Calculations on HBr on the unpassivated, W-terminated (0001) surface of WC (coverage 1.14 per nm², reacted: split into Br (on W) and H (on W), 1 Br-H bond opened) with RPBE (remark: the same calculation in r2SCAN+rVV10 missed its lab check; other products may be lower) yield a reactive adsorption energy from the gas (negative if exothermic) of -2.83 eV. With HSE06 on r2SCAN+rVV10 geometries, we obtain for ferroelectric orthorhombic HfO2 (space group Pca21) with 1.56% of the anion sites occupied by N and 1.56% by F (stress-free, Hf32O62NF cell, uniform polarization reversal with oxygen crossing the cation planes, through Pbcm) a calculated electronic band gap (at the transition state) of 5.43 eV. Calculations on a boron interstitial defect (B_{i}) in rhombohedral Bi3SbTe6 (space group R-3m) (an ordered alloy) with r2SCAN+rVV10 yield a nearest-neighbour B–Te distance, charge state +3 of 2.28 Å and a nearest-neighbour B–Te distance, charge state +1 of 2.31 Å. With LDA, we obtain for Al0.75Sc0.25N in the zinc blende structure with calcium occupying 4.17% of the cation sites and oxygen 4.17% of the anion sites (stress-free, one quasi-random Al34Sc12Ca2N46O2 cell) (remark: not checked against measurements) a cell length a of 4.486 Å. With PBEsol on rescaled r2SCAN geometries, we obtain for a free-standing 2.15 nm diameter [110] nanowire of cubic iridium (space group Fm-3m) (69 atoms per repeat, 300 K, current along the wire) (remark: not checked against measurements) a ballistic conductance for a Fermi level shift of -0.2 eV of 69.6 G₀, a ballistic conductance for a Fermi level shift of -0.1 eV of 72.5 G₀, a ballistic conductance for a Fermi level shift of +0.1 eV of 66.7 G₀ and a ballistic conductance for a Fermi level shift of +0.2 eV of 67.0 G₀. Calculations on the reaction N2H4* → NH2NH* + H* on Mo(110) precovered with 6.2 I per nm² (1.12 nm² cell) with RPBE//rev-vdW-DF2 yield an activation barrier relative to the adsorbed reactant of 0.85 eV, a reverse activation barrier from the separately adsorbed products of 1.70 eV and an E_TS(covered) − E_TS(clean), both relative to the gas phase of 1.08 eV. With r2SCAN+rVV10//rev-vdW-DF2, we obtain for the elementary step CHCHCC* → C2H2* + C2* over Si/Ti-terminated C54-TiSi2(131) with lattice axes ordered a < b < c (remark: the same calculation in rev-vdW-DF2 missed its lab check) an activation barrier relative to the adsorbed reactant of 1.83 eV. With HSE06 on r2SCAN geometries, we obtain for AlAs (F-43m) at 6.25% Mg occupancy of the Al site (1.4×10²¹ Mg atoms per cm³) (periodic array of neutral dopants, at the undoped r2SCAN lattice, no spin-orbit coupling) (remark: this method missed its lab check) a calculated bandgap shift of the undoped host with the same number of holes and a uniform compensating background of 0.020 eV, an optical effective mass m*_opt of the dopant-free host with as many holes and a uniform neutralizing background of 0.554 mₑ and an unscreened free-carrier plasma energy of the dopant-free host under p-type jellium doping to the same carrier concentration of 1.84 eV. Calculations on the gas-phase ligand-exchange reaction Co(CH2CHCH2)(CO)3 + BCl3 → CoCl(CO)3 + BCl2CH2CHCH2 with PW6B95-D3(BJ)//ωB97X-D3(BJ) (remark: not checked against measurements; part of the path wasn't followed, so the barrier may be higher) yield a relative enthalpy ΔH of the singlet TS in step 1 of 2 at 298 K (separated reactants as zero) of 68.3 kJ mol⁻¹. With LAK on r2SCAN geometries, we obtain for an In atom (with a share of the trapped electrons; neighbours O at 2.19, 2.22, 2.26, 2.29 and 2.64 Å; nearest metal Ga at 2.66 Å; 1.75 Å from the defect) at an O vacancy (charge 0; the missing O was bonded to 1 In and 2 Ga; nearest metals In at 1.8 Å, Ga at 1.8 Å, Ga at 2.7 Å, Ga at 3.0 Å and In at 3.6 Å) in amorphous In-Ga mixed oxide with a molar In-to-Ga ratio of 2:1 (remark: such values missed their lab check, which had only other elements; a learned potential made the glass; the structure isn't a minimum in HSE06; it may ionize in a larger cell) a C_Q (e²qQ/h) of ¹¹⁵In of 284 MHz and an EFG asymmetry parameter η of 0.49. Calculations on the etch step *TaCl + *Cl → TaCl2(g) (the Ta is an adatom, and takes Cl from the terrace) on Ta(110) with 0.8×10¹⁴ Cl/cm² on its terrace (1.23 nm² cell) with transition-state theory on RPBE//r2SCAN+rVV10 (remark: not checked against measurements; a higher saddle may lie on the way; its electronic state is in doubt; the products lie above the transition state) yield a log10[k(25 °C)/s⁻¹] for crossing the barrier of 8.0, a log10[k(250 °C)/s⁻¹] for crossing the barrier of 10.0 and a log10[k(600 °C)/s⁻¹] for crossing the barrier of 11.0. Calculations on the reaction Si3H8(g) → SiH(SiH3)2* + H* (dissociative adsorption) at the two atoms of one dimer (bare Ge and bare Ge) on otherwise Cl-covered Ge(001)-2×1 (2.56 nm² cell) with transition-state theory on r2SCAN+rVV10 (remark: this method missed its lab check on barriers) yield a log10 r (r in s⁻¹ per free site), from the gas phase at 1 Torr and 300 °C of 2.9, a log10 r (r in s⁻¹ per free site), from the gas phase at 1 Torr and 400 °C of 2.6, a log10 r (r in s⁻¹ per free site), from the gas phase at 1 Torr and 500 °C of 2.4, a log10 k (s⁻¹) for barrier crossing from the adsorbed state, 300 °C of 8.0, a log10 k (s⁻¹) for barrier crossing from the adsorbed state, 400 °C of 8.7 and a log10 k (s⁻¹) for barrier crossing from the adsorbed state, 500 °C of 9.2. Calculations on the reaction Ni(iPr-amd)2(g) + 5 Al(CH3CH(CH2)CH3)3(g) → NiAl3(s) + 2 Al(CH3CH(CH2)CH3)2(iPr-amd)(g) + 11 CH3C(CH2)CH3(g) + 11/2 H2(g) (iPr-amd: N,N'-diisopropylacetamidinate) with optB88-vdW//rev-vdW-DF2 (remark: this method missed its lab check, putting depositions too far uphill) yield an electronic energy of reaction of 1.91 eV, a Gibbs free energy of reaction at 200 °C and 1 bar partial pressure of each gas of -8.25 eV, a Gibbs free energy of reaction at 300 °C and 1 bar partial pressure of each gas of -10.04 eV and a Gibbs free energy of reaction at 400 °C and 1 bar partial pressure of each gas of -11.83 eV. Calculations on gas-phase Ni(dmap)2 + CH3 ⟶ Ni(CH3N(CH3)CH2C(CH3)O)(dmap) + CH4 (dmap: 1-dimethylamino-2-propoxide) with PBE0-D3(BJ)//ωB97X-D3(BJ) (remark: the same calculation in ωB97M-V missed its lab check on transition metals' reaction enthalpies) yield an enthalpy change of the reaction at 298 K of -95.7 kJ mol⁻¹. Calculations on oxygen vacancy (V_O) in amorphous tin zinc oxide with Sn:Zn = 1:2 (mean over sites) with HSE06 (relaxed in HSE06) (remark: a learned potential made the glass; probably too shallow; leaves out levels buried in the valence band, so may be too shallow; some of its traps are shallow in r2SCAN, and may ionise in a larger cell) yield a filled Kohn-Sham defect level relative to the conduction band minimum, charge 0 of -1.42 eV. With rev-vdW-DF2, we obtain for Ru(chd)(CO)3 adsorbed on Ru(10-15) (chd: 1,3-cyclohexadiene) (remark: this method missed its lab check; some starts fell apart, so it may be short-lived) an adsorption energy E_ads (negative = bound) of -4.40 eV and a formation energy w.r.t. Ru(s) + CH4(g) + H2O(g) + H2(g) of 7.62 eV.